Calculated properties

β-phase Si3N4 (0001) surface functionalized with NH2 at 6.0 groups/nm² and NH at 6.0 groups/nm², etch step (*N)2(*NH)SiF + PF5(g) → (*N)2SiF2···*NH(PF4) (PF5 adding across the Si-N back bond (to *NH)), 1.50 nm² slab model
functional: r²SCAN+rVV10
remark: not checked against measurements
adsorption energy before reaction (negative if bound): -0.52 eV

methylated amorphous SiO2 (a model of SiOCH), with 2.8 Si-CH3 and 1.4 OH per nm², carrying the product of C-H* + RuO4 → C-(RuO4·H)*, reaction RuO2(OH)(μ-O)* + H2 → RuHO2(μ-O)* + H2O, slab cell with a surface area of 1.45 nm²
functional: r²SCAN+rVV10
remark: one patch of a glass that a learned potential made; the slab may have a lower form
H-O distance at the transition state (a bond that the reaction forms): 1.25 Å
Ru-H distance at the transition state (a bond that the reaction forms): 1.83 Å
H-H distance at the transition state (a bond that the reaction breaks): 1.07 Å
lower bound on the transition state's imaginary frequency: 1455 cm-1

gas-phase reaction Zr(vinyl)Cl3 → ZrCl3 + vinyl
functional: CCSD(T)//PBE0-D3(BJ)
remark: not checked against measurements
bond dissociation enthalpy at 298 K: 329.4 kJ/mol

clean AlN(10-10) surface, surface N atom (bonded to H and 3 Al; level with the adsorbate-free surface's top heavy atom) beside reacted EtSH (split into C2H5S (on Al) and H (on N)), adsorbed at an areal density of 1.08/nm²
functional: r²SCAN ΔSCF on r²SCAN+rVV10 geometries
remark: its lab check passed, but had no case like this; other products may be lower
core-level N 1s binding energy (from the vacuum level of the adsorbate-free surface, calibrated to one measured line): 402.36 eV
core-level N 1s binding-energy shift (relative to the substrate's own line): 1.26 eV
initial-state part of the N 1s shift (relative to the substrate's own line): 0.61 eV
final-state (screening) part of the N 1s shift (relative to the substrate's own line): 0.65 eV

amorphous gallium zinc oxide with an atomic Ga:Zn ratio of 1:1, O atom (bonded to 2 Ga and 1 Zn; 3.67 Å from the defect) at an O vacancy holding two H (charge +2; as one H on metal and a hydroxyl; the missing O was bonded to 2 Ga and 2 Zn; nearest metals Ga at 1.8 Å, Zn at 2.6 Å, Zn at 2.9 Å, Ga at 3.0 Å and Zn at 3.1 Å)
functional: DFT-r2SCAN
remark: not checked against measurements; a learned potential made the glass; without the cell's charged background, about 0.2 eV higher per unit of positive charge; with the core hole its sign may differ
initial-state O 1s binding-energy shift (relative to its element's mean in the defect-free film): -0.12 eV
initial-state O 1s binding-energy shift (relative to the same atom without the defect): 0.06 eV

(10-10)-plane 180° domain wall of wz-BN, IDB* model of the zigzag inversion domain boundary, ε11 = ε22 = -2% (3 = polar axis)
functional: r²SCAN+rVV10
remark: not checked against measurements
wall energy: 908.7 mJ/m²
change in polarization across the wall: 440.2 μC/cm²

the reaction MoO(C6H6)* → Mo(C6H6)* + O* on Mo(110)
functional: optB88-vdW//rev-vdW-DF2
remark: the same calculation in rev-vdW-DF2 missed its lab check; the saddle has no imaginary mode on a rigid slab; the barrier may be too low, as DFT didn't follow the whole path
activation barrier from the adsorbed reactant: 0.83 eV

hydrolysis of the Si–C bond of Si(CH3)2(OH)-CH3 (a low-k organosilicate cluster model) in aqueous solution, 3 further explicit waters, in pure water, dissociative path
functional: r²SCAN-D4/SMD//B3LYP-D4
remark: this method missed its lab check; the change with temperature is unreliable
log10 of the Eyring rate per bond in s⁻¹ (80 °C, in pure water): -14.9
log10 of the Eyring rate per bond in s⁻¹ (160 °C, in pure water): -11.4

hydroxylated (-111) face of monoclinic-phase HfO2 bearing 2.3 terminal and 2.3 bridging OH groups per square nanometer, adsorbed product of the step O-H* + AlEt3 → O-AlEt2* + C2H6, adsorbed at an areal density of 0.76/nm²
functional: r²SCAN on r²SCAN+rVV10 geometries
remark: the product may have lower forms
shift of the vacuum level by the adsorbate (relative to the adsorbate-free surface): -0.02 eV

monoclinic ZrO2 (P21/c), coherent with the (001) plane of the polar phase at +3% biaxial strain, in its own most stable orientation
functional: HSE06 on r²SCAN+rVV10 geometries
remark: not checked against measurements
highest filled level relative to the polar Pca21 film's (aligned at the anions): 0.02 eV
lowest empty level relative to the polar Pca21 film's (aligned at the anions): -0.30 eV

a Si dangling bond (backed by two C and one N) near the interface of nitrided SiO2 on 4H-SiC(11-20), 0.6 Å into the 4H-SiC from interface 1, total charge 0, reaction: Si• + HCl → Si-Cl + H
functional: LC-ωPBE
remark: one path at one site in one model; the products have a lower arrangement; not checked against measurements
reverse barrier: 0.42 eV

Al2O3(0001) (α phase, clean surface), ordered monolayer of the thiol C10H5F17S (R-SH → RS* + H*, R = 1H,1H,2H,2H-perfluorodecyl, H* on a surface anion), areal density 3.41 nm⁻², 2-molecule supercell
functional: optB88-vdW on rev-vdW-DF2 geometries
remark: not checked against measurements
reaction energy per molecule (from the uncoated surface and the gas, negative if favourable): -2.73 eV

neutral Si–N hydrolysis of Si(OH)3-NH2 (Si3N4 cluster model) in water, neat H₂O, associative path, 3 added explicit H₂O
functional: LC-ωPBE-D3(BJ)/SMD//B3LYP-D4
remark: this method missed its lab check; ωB97M-V's Si-N barriers are far below those from measured etch rates
Gibbs energy barrier at 25 °C (largest rise from the reactants or any minimum reached first): 52.7 kJ/mol
log10 of the Eyring rate per bond in s⁻¹ (25 °C, in pure water): 3.6

gaseous CoHCl, name: chlorohydridocobalt
functional: ωB97X-D3(BJ)
zero-point energy: 0.180 eV

monoclinic (P21/c) HfO2 with Pr on 12.5% of the cation sites and compensating vacancies on 3.12% of the O sites, stress-free, one quasi-random Hf28Pr4O62 cell
functional: DFT-PBEsol
mean static permittivity (at fixed strain): 18.8
lowest principal static permittivity (at fixed strain): 16.2
middle principal static permittivity (at fixed strain): 19.3
highest principal static permittivity (at fixed strain): 21.0

sublimation Au2(C10H17N2)2(s) → Au2(C10H17N2)2(g) (C10H17N2 has SMILES CC1(C)CC2CC(C)(C)[N-]C2=N1), 4-formula-unit primitive cell of the Pbca molecular solid
functional: rev-vdW-DF2
remark: this method missed its lab check on differences between like compounds; this functional's sublimation energies depend on the pseudopotentials
static sublimation energy (no vibrations): 160.4 kJ/mol
sublimation enthalpy at 298 K (estimated as the static energy minus 2RT): 155.4 kJ/mol
energy to separate the crystal into unrelaxed molecules: 161.5 kJ/mol
energy change of a free molecule on relaxing from its shape in the crystal: -1.1 kJ/mol

gaseous PdCl, name: palladium monochloride
functional: binary-encounter-Bethe (BEB) theory on Hartree-Fock orbitals with an ωB97M-V threshold
remark: not checked against measurements; Hartree-Fock's electronic state may differ from DFT's
total electron-impact ionization cross section at 10 eV: 0.0462 Å²
total electron-impact ionization cross section at 12 eV: 0.701 Å²
total electron-impact ionization cross section at 15 eV: 2.03 Å²
total electron-impact ionization cross section at 20 eV: 4.18 Å²
total electron-impact ionization cross section at 30 eV: 6.79 Å²
total electron-impact ionization cross section at 50 eV: 8.77 Å²

amorphous gallium zinc oxide with an atomic Ga:Zn ratio of 1:5, Zn atom (bonded to 4 O; to 5 O without the defect; 2.76 Å from the defect) at an O vacancy holding one H (charge +1; as H on metal; the missing O was bonded to 4 Zn; nearest metals Zn at 1.7 Å, Zn at 2.1 Å, Zn at 2.8 Å, Zn at 3.2 Å and Zn at 3.6 Å)
functional: LAK on r²SCAN geometries
remark: such values missed their lab check; a learned potential made the glass; includes a lasting rearrangement of the glass
quadrupole coupling C_Q of ⁶⁷Zn: 21.6 MHz

gas-phase reaction ZnH(OSiMe3) → Zn + SiMe3(OH)
functional: ωB97M-V//PBE0-D3(BJ)
remark: not checked against measurements
activation enthalpy at 298 K (one step): 289.7 kJ/mol
Gibbs energy of activation at 298 K and 1 bar (one step): 287 kJ/mol
Gibbs energy of activation at 500 K and 1 bar (one step): 286 kJ/mol
Gibbs energy of activation at 700 K and 1 bar (one step): 285 kJ/mol

Hf(NMe2)4 adsorbed on hydroxylated wurtzite ZnO(0001), with 5.6 bridging OH per nm², molecular adsorption, coverage 0.92 nm⁻²
functional: r²SCAN+rVV10
remark: not checked against measurements; the slab has an unscreened polarization field; a bond of the surface opens
adsorption energy (negative if bound): -3.36 eV

diamond cubic Si (Fd-3m), O on Si's site, charge +1, C2v symmetry
functional: PBEsol at r²SCAN's lattice
mean distance from O to 2 Si neighbours (for the defect's O, 64-site cell, one k-point): 1.725 Å

zircon-type hafnium silicate, V_O center, charge -1, spin 1/2, about Cs symmetry, nucleus: Hf with 7 O at 2.14 to 2.76 Å, with the most spin
functional: r²SCAN on HSE06 geometries
remark: hardly checked against measurements for such a metal; this charge is never the stable one; the orbital term is left out, and may be large; the isotropic part lacks core polarization
isotropic ¹⁷⁷Hf hyperfine coupling a: -49.8 MHz
axial ¹⁷⁷Hf hyperfine coupling b (A∥ = a + 2b): -7.33 MHz

cyclo[CH2CH2CH2CH2CH2CH2CH2CH2]* + * → cyclo[CH2CH2CH2CH2CH2CH2CH2CH]* + H* over Ru(0001)
functional: rev-vdW-DF2
C-H distance in the transition state (breaking bond): 1.65 Å
magnitude of the transition state's imaginary frequency (rigid slab): 869 cm-1
net Bader charge on the adsorbate in the transition state: -0.13 e
zero-point correction to the forward barrier: -0.19 eV

amorphous indium gallium oxide with an atomic In:Ga ratio of 1:1, In atom (with a share of the trapped electrons; neighbours O at 2.14, 2.16 and 2.17 Å; nearest metal Ga at 2.67 Å; 3.5 Å from the defect) at interstitial H (charge -1; as a hydroxyl; nearest metals Ga at 2.4 Å, Ga at 2.5 Å, In at 2.7 Å, In at 2.7 Å and Ga at 2.7 Å)
functional: LAK on r²SCAN geometries
remark: such values missed their lab check, which had only other elements; a learned potential made the glass; metals trap two of the electrons, and in HSE06 such forms are almost never as stable as charge +1; includes a lasting rearrangement of the glass
quadrupole coupling C_Q of ¹¹⁵In: -423 MHz
field-gradient asymmetry η: 0.48